Computed values

Formula & Symmetry & System & observed & Method & Remark & Result \\
\hline
amorphous-phase MgAl2O4 & - & one He atom, at one cell's bottleneck, in a ring of 2 Al, 2 Mg and 4 O atoms, centred 1.87 Å from the nearest atom of the undisturbed glass, closest contact He to Al 2.05 Å & - & transition-state theory on r²SCAN+rVV10 & not checked against measurements; a learned potential made the glass; uncertain by an order of magnitude or more; a real film may be far more permeable & common logarithm of that cell's permeation coefficient in mol/(m s Pa) for a dilute gas at 25 °C -35.1; common logarithm of that cell's permeation coefficient in mol/(m s Pa) for a dilute gas at 200 °C -27.1; common logarithm of that cell's permeation coefficient in mol/(m s Pa) for a dilute gas at 400 °C -23.1 \\
TiN & #225 & (153) face, Ti-terminated (111) terraces with unreconstructed steps, PBEsol-preferred edge termination at μ halfway between the pure-element limits, least-coordinated atom Ti with 3 neighbours, N-rich by 1 atom per period relative to bulk plus terraces & TiN (Fm-3m): work function 3.74 eV & LDA on rescaled PBEsol geometries & not checked against measurements & WF 3.48 eV \\
bare GaAs(110) & - & band of the Mo-Cl stretch of Cl bonded to Mo (one mode per cell) at the reacting site after the step MoO2Cl2 → MoO2Cl* + Cl*, 1.4 nm² cell & - & rev-vdW-DF2 & the product may have lower forms & mean bond length ⟨r⟩ of the stretching bonds 2.246 Å \\
SiH(CH3)3* → Si(CH3)3* + H* on Ir(111) precovered with 1.9 hfac nm⁻² & - & 1.61 nm² cell, hfac: hexafluoroacetylacetonate & - & r²SCAN+rVV10//rev-vdW-DF2 & the same calculation in rev-vdW-DF2 missed its lab check on clean surfaces' barriers; the top lies below the separated reactants or products & transition-state energy relative to the adsorbed reactant -0.03 eV \\
Mo3Si & Pm-3n & Ir migration by the vacancy mechanism, on Mo's site, paired with a vacancy of Mo & - & DFT (r2SCAN) & - & net atomic charge of Ir from Bader analysis, lowest-energy state -1.04 e; Ir magnetic moment in the lowest-energy configuration 0 μ_B; defect relaxation volume in the ground state -7.7 Å³; shortest Ir–Si interatomic distance in the most stable configuration 2.54 Å; shortest Ir–Mo interatomic distance in the most stable configuration 2.61 Å \\
monoclinic ZrO2 & - & Co-for-Zr substitution (Co_Zr), charge -1, spin 2, about C1 symmetry, nucleus: O with 3 Zr at 2.11 to 2.21 Å and 1 Co at 2.33 Å, 2.33 Å from the atom with the most spin & - & r²SCAN on HSE06 geometries & - & oxygen-17 quadrupole coupling constant (QCC) -1.36 MHz; net unpaired spin inside the atomic Voronoi polyhedron 0.047 electrons \\
aqueous conversion of [Ce(C2H4NO2)2(OH)(H2O)3] (dodecahedral, doublet, ligand bound by 2 amine N and 2 carboxyl O) to [Ce(C2H4NO2)2(OH)(H2O)2] (pentagonal bipyramidal, doublet, ligand bound by 2 amine N and 2 carboxyl O) & - & balanced by liquid water; ligand, in any protonation state: glycinate & - & PBE0-D3(BJ)/SMD//B3LYP-D4 with no outer waters & not checked against measurements & standard free energy change ΔG° at 25 °C -8.3 kJ mol⁻¹ \\
clean Rh(111) surface & - & band of the umbrella of CH3 bonded to two Rh (one mode per cell) at the reacting site after the step OMe* → O* + CH3* (earlier: OMe is adsorbed alone), 1.0 nm² surface cell & - & rev-vdW-DF2 & not checked against measurements; the product may have lower forms & IR band intensity per simulation cell (electric field along the surface normal) 2.8 km/mol \\
wz-ZnS with a cation-site Mg concentration of 33.3% & - & 0 GPa, Zn32Mg16S48 quasirandom supercell, single configuration, one polar domain & - & DFT (LDA) & not checked against measurements & stiffness tensor element c11 116 GPa; stiffness tensor element c12 61 GPa; stiffness tensor element c13 51 GPa; stiffness tensor element c33 131 GPa; stiffness tensor element c44 24 GPa \\
Cu & #225 & Ni solute substituting for Cu at the 60° dislocation with Burgers vector 1/2⟨110⟩, dislocation with b = 1/2⟨110⟩ lying along ⟨110⟩ in the (111) slip plane, defect–image distance 7.6 Å along the line & - & DFT-PBEsol & - & nearest-neighbor distance of Ni at the dislocation core 2.43 Å; Löwdin charge on Ni at the dislocation core 0.00 e; separation between the most favourable binding site and the centre of the dislocation core 4.0 Å; ΔV/V (Voronoi) of its most favorable site in the clean core -2.7 % \\
Ge–H cleavage of GeH(GeH3)2-H by NH2O⁻ (germanium cluster model, aqueous) & - & 3 extra explicit H2O, [etchant] = 1 M, associative pathway & - & r²SCAN-D4/SMD//B3LYP-D4 & this method missed its lab check; no saddle was found, so a constrained structure stands in for it & Gibbs free energy change at 25 °C from the separated reactants to transition state 1 (Ge-O bond-forming step) 67.7 kJ mol⁻¹ \\
reaction Ru(PhEt)(chd)* → Ru(PhEt)* + chd* on Ru(10-15) precovered with 1.2 PhEt per nm² & - & 1.69 nm² cell, PhEt: ethylbenzene, chd: 1,3-cyclohexadiene & - & harmonic transition-state theory on r²SCAN+rVV10//rev-vdW-DF2 & the same calculation in rev-vdW-DF2 missed its lab check on clean surfaces' barriers; close to its periodic image, so may depend on the cell's size; may be too fast, as any rise to the separated fragments isn't counted & log10 γ (reaction probability per gas-phase collision with the surface, no blocking by the layer, 300 °C) 0.0 \\